First-principles data

With r²SCAN+rVV10, we obtain for a C atom (bonded to 2 H and 2 C) of intact adsorbed (2,4-dimethylpentadienyl)(ethylcyclopentadienyl)ruthenium on clean Mo(110) surface (coverage = 0.89/nm2) (remark: partly dissociated, with a bond stretched by over 18%) a height along the surface normal, measured from the adsorbate-free slab's topmost heavy atom of 3.4 Å.